4H-SiC, carbon–titanium defect pair ($\mathrm{C_{Si}}$–$\mathrm{Ti_{Si}}$), 4H polytype, charge -1, spin 1/2, on the quasi-cubic site of Si and the quasi-cubic site of Si, about C1 symmetry, nucleus: Si with 4 C at 1.84 to 1.91 Å, 3.01 Å from the atom with the most spin
functional: r2SCAN on HSE06 geometries
remark: rough, as it's sensitive to the k-mesh; the isotropic part lacks core polarization
isotropic hyperfine interaction with the ²⁹Si nucleus: -16.3 MHz
b(²⁹Si) (A∥ = a + 2b): 0.17 MHz